{"formula": "CCHCHC(CH)CHC(ads) → CCHCHC(C)CHC(ads) + H(ads) on the Ru(0001) surface", "xc": "rev-vdW-DF2", "remark": "this method missed its lab check", "activation energy from the adsorbed reactant [eV]": 0.34}